According to r²SCAN+rVV10, KNaIn2Br6 (space group R3, no. 146) has a 3p orbital population per K atom (occupied states) of 6.0, a K 3p-band center vs. VBM (occupied states) of -12.98 eV, a 5s orbital population per In atom (occupied states) of 1.4, an In 5s-band center vs. VBM (occupied states) of -3.58 eV, a 5p orbital population per In atom (occupied states) of 1.2 and a 4p orbital population per Br atom (occupied states) of 5.5.